Calculated properties

We ran a collision-limit estimate on CCSD(T)//PBE0-D3(BJ) on the gas-phase reaction Mn(MeCp)(CO)3 → Mn(MeCp)(CO)2 + CO (remark: not checked against measurements; a ground state's spin is unsure) and found that its upper-limit estimate of log10(k∞ / s⁻¹) at T = 200 °C is -6.1, its upper-limit estimate of log10(k∞ / s⁻¹) at T = 300 °C is -1.7 and its upper-limit estimate of log10(k∞ / s⁻¹) at T = 400 °C is 1.3.